Q: What does r2SCAN+rVV10 give for the band of the bend of OH bonded to Si (one mode per cell) at the reacting site after the step Zr-O-H* + Hf(NMe2)4 → Zr-O-Hf(NMe2)3* + HNMe2 (earlier: ZrCl4 binds at O-H and loses Cl as HCl, then H2O replaces the grafted group's Cl with OH, releasing HCl (three times)) on hydroxylated α-cristobalite SiO₂(101) (single silanols, 4.9 OH/nm²) (cell covering 1.6 square nanometres) (remark: not checked against measurements; the product may have lower forms)?
A: The infrared intensity I⊥ (per cell, field perpendicular to the surface plane) is 11 km/mol.